compound, symmetry, method, remark, result
Nb7S14Ti2, No. 63, DFT-r2SCAN, the magnetic order is undecided, max. atomic moment 0.65 Bohr magnetons; magnetization 0.04 T; magnitude of the spin polarization at the Fermi level 54 %; ferromagnetic stabilization energy relative to the lowest competing magnetic order -1 meV per magnetic atom
Cu3HfO5, P1, DFT-r2SCAN, -, max. atomic moment 0.62 Bohr magnetons; magnetization 0.00 T; ferromagnetic stabilization energy relative to the lowest competing magnetic order -26 meV per magnetic atom
Co2NbTe6, No. 194, r2SCAN+rVV10, the magnetic order is undecided, max. atomic moment 0.48 Bohr magnetons; magnetization 0.00 T; magnitude of the spin polarization at the Fermi level 0.00 %; ferromagnetic stabilization energy relative to the lowest competing magnetic order 0.0 meV per magnetic atom
AgNiFe9F30, P-1, r2SCAN+U, -, max. atomic moment 4.08 Bohr magnetons; magnetization 0.06 T; ferromagnetic stabilization energy relative to the lowest competing magnetic order -108 meV per magnetic atom
CaCeFeMnO6, No. 4, DFT-r2SCAN, the magnetic order is undecided, max. atomic moment 3.77 Bohr magnetons; magnetization 0.00 T; magnitude of the spin polarization at the Fermi level 0.00 %; ferromagnetic stabilization energy relative to the lowest competing magnetic order -92.9 meV per magnetic atom
CoIn2Te4, No. 164, r2SCAN+rVV10, the magnetic order is undecided, max. atomic moment 1.28 Bohr magnetons; magnetization 0.05 T; magnitude of the spin polarization at the Fermi level 100 %; ferromagnetic stabilization energy relative to the lowest competing magnetic order 1 meV per magnetic atom
Sc6Si, No. 12, DFT-r2SCAN, -, max. atomic moment 0.38 Bohr magnetons; magnetization 0.00 T; magnitude of the spin polarization at the Fermi level 0.00 %; ferromagnetic stabilization energy relative to the lowest competing magnetic order -8 meV per magnetic atom
LaMnCoSi2, P4/nmm, DFT-r2SCAN, -, max. atomic moment 3.60 Bohr magnetons; magnetization 0.00 T; magnitude of the spin polarization at the Fermi level 0.00 %; ferromagnetic stabilization energy relative to the lowest competing magnetic order -122 meV per magnetic atom
Fe2PdS4, No. 35, r2SCAN+rVV10, -, max. atomic moment 3.43 Bohr magnetons; magnetization 0.18 T; magnitude of the spin polarization at the Fermi level 90 %; ferromagnetic stabilization energy relative to the lowest competing magnetic order -281 meV per magnetic atom
AlCo2Fe6, No. 164, DFT-r2SCAN, -, max. atomic moment 2.83 Bohr magnetons; magnetization 2.06 T; magnitude of the spin polarization at the Fermi level 39 %; ferromagnetic stabilization energy relative to the lowest competing magnetic order 67 meV per magnetic atom
FeGa2Mn, No. 59, DFT-r2SCAN, -, max. atomic moment 3.35 Bohr magnetons; magnetization 0.00 T; magnitude of the spin polarization at the Fermi level 0.00 %; ferromagnetic stabilization energy relative to the lowest competing magnetic order -49 meV per magnetic atom
Ni3O5Sn, No. 143, r2SCAN+U+rVV10, -, max. atomic moment 1.69 Bohr magnetons; magnetization 0.00 T; ferromagnetic stabilization energy relative to the lowest competing magnetic order -64 meV per magnetic atom